First-principles data

IrNiLa2B2N2 (P-4m2)
functional: r2SCAN
shear modulus: 84.5 GPa
Young's modulus of elasticity: 219 GPa
Poisson ratio: 0.30
calculated density: 8.88 g/cm3
K: 179 GPa
universal anisotropy index (5G_V/GR + KV/KR − 6): 0.25

K2SmYS4 (P2/m)
functional: r2SCAN+rVV10
m*h,b: 0.64 m_0
hole mass along the a-axis: 0.65 m_0
hole effective mass mh* normal to the (001) plane: 3.5 m_0

barium copper bismuth arsenide (BaCuBiAs) (P4/nmm)
functional: r2SCAN+rVV10
total DOS at the Fermi energy calculated with SOC: 0.48 per eV per atom

CaAgBi2 intermetallic (P4/mmm)
functional: r2SCAN+rVV10
total DOS at the Fermi energy calculated with SOC: 0.38 per eV per atom

ScRhPtCu intermetallic (Pmmm)
functional: r2SCAN
copper electric field gradient (Vzz): -2.52 ×10²¹ V/m²
EFG asymmetry parameter η at the Cu site: 0.28
size of the Cu NMR quadrupolar coupling CQ: 13.4 MHz
highest-frequency Cu NQR line: 6.79 MHz

La3Au4Al7 intermetallic (C2/m)
functional: r2SCAN
average QTAIM charge of La: 1.46 e
average QTAIM charge of Au: -2.62 e
average QTAIM charge of Al: 0.87 e

Zr2Co3Ni4 (Fmmm)
functional: r2SCAN
Drude plasma energy ħΩ_p: 3.38 eV
RMS Fermi velocity: 3.09 ×10⁵ m/s
ρλ: 14.2 ×10⁻¹⁶ Ω m²
lowest Drude plasma frequency: 3.05 eV
maximum plasma frequency: 3.55 eV
resistivity–mean free path product along the best axis: 12.7 ×10⁻¹⁶ Ω m²

Rb2K2IrO4 (C2/m)
functional: r2SCAN
number of electrons in occupied 4p states per Rb atom: 5.9
centroid of the occupied Rb 4p PDOS (E_VBM = 0): -11.25 eV
number of electrons in occupied 3p states per K atom: 5.9
centroid of the occupied K 3p PDOS (E_VBM = 0): -14.01 eV
number of electrons in occupied 5d states per Ir atom: 6.7
centroid of the occupied Ir 5d PDOS (E_VBM = 0): -3.82 eV

orthorhombic perovskite CaCsI3
functional: r2SCAN+rVV10
number of electrons in occupied 5p states per Cs atom: 6.0
centroid of the occupied Cs 5p PDOS (E_VBM = 0): -7.00 eV
number of electrons in occupied 5p states per I atom: 5.7
centroid of the occupied I 5p PDOS (E_VBM = 0): -0.97 eV

AlNaSi2O6 jadeite
functional: r2SCAN
shear modulus: 88.4 GPa
Young's modulus of elasticity: 219 GPa
Poisson ratio: 0.24
calculated density: 3.34 g/cm3
K: 137 GPa
universal anisotropy index (5G_V/GR + KV/KR − 6): 0.27
experiment: shear modulus 84 GPa (clinopyroxene), density 3.34 g/cm³ (jadeite), bulk modulus 143 GPa (clinopyroxene, adiabatic)

gold tin arsenide (AuSnAs2) (C2/m)
functional: r2SCAN
total DOS at the Fermi energy calculated with SOC: 0.28 per eV per atom

CoSbS2 (R-3m)
functional: r2SCAN
width of the hyperbolic frequency range: 0.59 eV
mean imaginary dielectric constant ε₂ due to interband transitions at wavelengths of 800 to 2500 nm: 12

HfAgZn2 (Cmcm)
functional: r2SCAN
absorptive part of the interband relative permittivity at 0.5 eV: 51
absorptive part of the interband relative permittivity at 0.75 eV: 41
absorptive part of the interband relative permittivity at 1 eV: 39
absorptive part of the interband relative permittivity at 1.25 eV: 33
absorptive part of the interband relative permittivity at 1.5 eV: 25
absorptive part of the interband relative permittivity at 2 eV: 19

La6CoIn2Ga (R-3)
functional: r2SCAN
N(EF): 0.69 per eV per atom

TbDyO2Se (P3m1)
functional: r2SCAN
first-neighbor distance r(Dy–O): 2.27 Å
first-neighbor distance r(Tb–O): 2.28 Å
first-neighbor distance r(Dy–Se): 2.97 Å

barium gold silicide (BaAuSi) (P-6m2)
functional: r2SCAN
absorptive part of the interband relative permittivity at 0.5 eV: 2.2
absorptive part of the interband relative permittivity at 0.75 eV: 4.6
absorptive part of the interband relative permittivity at 1 eV: 19
absorptive part of the interband relative permittivity at 1.25 eV: 27
absorptive part of the interband relative permittivity at 1.5 eV: 24
absorptive part of the interband relative permittivity at 2 eV: 12

Rb3GeS3 (C2/m)
functional: r2SCAN+rVV10
splitting of the top two valence bands: 0.33 eV

sodium ruthenium chloride (NaRuCl5) (C2/c)
functional: HSE06
calculated Eg (direct): 1.62 eV

C28H24Cl2CuN16O8 (P-1)
functional: r2SCAN+rVV10
number of electrons in occupied 3d states per Cu atom: 9.3
centroid of the occupied Cu 3d PDOS (E_VBM = 0): -2.05 eV
number of electrons in occupied 2p states per C atom: 2.8
centroid of the occupied C 2p PDOS (E_VBM = 0): -5.12 eV
number of electrons in occupied 2p states per O atom: 4.7
centroid of the occupied O 2p PDOS (E_VBM = 0): -3.33 eV

Co3Ni intermetallic (P-6m2)
functional: r2SCAN
logarithmic volume derivative of the magnetic moment: 0.40
K: 229 GPa

Hf2Pt9In (P4/mmm)
functional: r2SCAN
heat of formation: -0.94 eV per atom

FeCaP4O12 (C2/c)
functional: HSE06
calculated Eg (direct): 4.46 eV

cesium lithium chromium hydride (Cs2LiCrH6) (P-3m1)
functional: r2SCAN
cesium electric field gradient (Vzz): 6.11 ×10²¹ V/m²
EFG asymmetry parameter η at the Cs site: 0.00
size of the Cs NMR quadrupolar coupling CQ: 0.507 MHz
highest-frequency Cs NQR line: 0.109 MHz
lithium electric field gradient (Vzz): -0.148 ×10²¹ V/m²
EFG asymmetry parameter η at the Li site: 0.00

YAu3 (Pmmn)
functional: r2SCAN
heat of formation: -0.76 eV per atom

TiNiIrAl intermetallic (F-43m)
functional: r2SCAN
mean Bader basin volume V_Bader of Ti: 8.9 Å3
mean Bader basin volume V_Bader of Ni: 14.0 Å3
mean Bader basin volume V_Bader of Ir: 25.6 Å3
mean Bader basin volume V_Bader of Al: 5.6 Å3

LaIrZnAl intermetallic (R3m)
functional: r2SCAN
average QTAIM charge of La: 1.49 e
average QTAIM charge of Ir: -2.82 e
average QTAIM charge of Zn: -0.32 e
average QTAIM charge of Al: 1.65 e

As2Te (P-3m1)
functional: r2SCAN+rVV10
real part of the dielectric function at 633 nm: -5.4
imaginary relative permittivity (2nk) at 633 nm: 48

tantalum palladium phosphide (TaPdP2) (Pnma)
functional: r2SCAN
atomic volume: 15.0 A^3/atom

Ba3Fe2IrO9 (P63mc)
functional: HSE06
calculated Eg: 1.81 eV

Y3Sb2Se (P-3m1)
functional: r2SCAN+rVV10
real part of the dielectric function at 633 nm: 9.4
imaginary relative permittivity (2nk) at 633 nm: 7.1

SrPt2Sn2 intermetallic (P4/nmm)
functional: r2SCAN
absorption cross section per unit volume of a small sphere in water from 400 to 700 nm: 31 μm²/μm³
absorption cross section per unit volume of a small sphere in water from 700 to 1350 nm: 5.0 μm²/μm³

TiVW (P4/nmm)
functional: r2SCAN
heat of formation: 0.02 eV per atom